Computed values

According to r2SCAN with HSE06 band edges + a polaron self-interaction correction, Bi replacing Si in disilicon dinitride oxide (Si2ON2) (Cmc21) (remark: a charge may not be stable; this method missed its lab check on levels) has a ZPL (e⁻ capture at q = 0) of 3.85 eV, a dFC (electron capture, initial charge state 0) of 1.09 eV, a mean phonon energy Eph for capture of an electron by the 0 charge state of 76 meV, a classical barrier height Eb for radiationless electron capture at defect charge 0 of 1.73 eV and a free-to-bound emission linewidth at 300 K (electron capture in charge state 0) of 0.72 eV.
At the HSE06 hybrid DFT level, an interstitial Mg atom in hafnium zirconate (HfZrO4) (P21) (an ordered alloy) (remark: a lower state may be missing; a charge may not be stable; this method missed its lab check on levels) shows a no-phonon line energy for hole trapping by the defect in charge state +1 of 4.80 eV, a dFC (hole capture, initial charge state +1) of 1.03 eV, a vertical emission energy for radiative hole capture by the +1 state of 3.77 eV and a FWHM at 300 K of the luminescence from hole capture by a centre of charge +1 of 0.65 eV.
According to DD-RSH-CAM, an interstitial O atom in Al7GaN8 (Cm) (an ordered alloy) (remark: a lower state may be missing; this method missed its lab check on levels) has a ZPL (e⁻ capture at q = +1) of 4.25 eV, a dFC (electron capture, initial charge state +1) of 1.36 eV, a mean phonon energy Eph for capture of an electron by the +1 charge state of 83 meV, a classical barrier height Eb for radiationless electron capture at defect charge +1 of 1.52 eV, a PL band maximum ħω_max for radiative capture of a CBM electron in charge state +1 of 2.88 eV and a free-to-bound emission linewidth at 300 K (electron capture in charge state +1) of 0.83 eV.
According to DD-RSH-CAM, C on Ga's site in CuAu-ordered GaAlAs2 (P-4m2) (an ordered alloy) (remark: this method missed its lab check on levels) has a no-phonon line energy for hole trapping by the defect in charge state 0 of 1.27 eV, a dFC (hole capture, initial charge state 0) of 0.20 eV, an average phonon energy ⟨ħω⟩ for hole trapping at a defect of charge 0 of 31 meV, a lower-bound estimate of the Huang–Rhys parameter S for hole trapping in charge state 0 of 6.5, a classical energy barrier for hole capture by multiphonon emission at charge 0 of 1.44 eV and a vertical emission energy for radiative hole capture by the 0 state of 1.07 eV.
According to HSE06 hybrid DFT, In replacing W in tungstenite (tungsten(IV) sulfide) (P63/mmc) (remark: not checked against measurements) has a ZPL (e⁻ capture at q = 0) of 1.20 eV, a dFC (electron capture, initial charge state 0) of 0.06 eV, a PL band maximum ħω_max for radiative capture of a CBM electron in charge state 0 of 1.14 eV and a free-to-bound emission linewidth at 300 K (electron capture in charge state 0) of 0.13 eV.
According to DD-RSH-CAM, C replacing N in wurtzite aluminium nitride (P63mc) (remark: this method missed its lab check on levels) has a ZPL (e⁻ capture at q = 0) of 4.10 eV, a dFC (electron capture, initial charge state 0) of 0.83 eV, a mean phonon energy Eph for capture of an electron by the 0 charge state of 81 meV, a lower limit of the Huang-Rhys parameter for electron capture at q = 0 of 10.2, a classical barrier height Eb for radiationless electron capture at defect charge 0 of 3.20 eV and a PL band maximum ħω_max for radiative capture of a CBM electron in charge state 0 of 3.27 eV.
At the DD-RSH-CAM level, interstitial Cu in C (Fd-3m) (remark: a lower state may be missing; this method missed its lab check on levels) shows a no-phonon line energy for hole trapping by the defect in charge state 0 of 3.58 eV, a dFC (hole capture, initial charge state 0) of 0.73 eV, an average phonon energy ⟨ħω⟩ for hole trapping at a defect of charge 0 of 56 meV, a classical energy barrier for hole capture by multiphonon emission at charge 0 of 2.78 eV, a vertical emission energy for radiative hole capture by the 0 state of 2.85 eV and a FWHM at 300 K of the luminescence from hole capture by a centre of charge 0 of 0.53 eV.
According to HSE06 hybrid DFT, an interstitial As atom in tetragonal barium metatitanate (P4mm) (remark: the perfect host is probably unstable at 0 K; a lower state may be missing; a charge may not be stable; this method missed its lab check on levels) has a ZPL (e⁻ capture at q = +4) of 2.15 eV, a dFC (electron capture, initial charge state +4) of 1.42 eV, a mean phonon energy Eph for capture of an electron by the +4 charge state of 71 meV, a lower limit of the Huang-Rhys parameter for electron capture at q = +4 of 20.1 and a classical barrier height Eb for radiationless electron capture at defect charge +4 of 0.09 eV.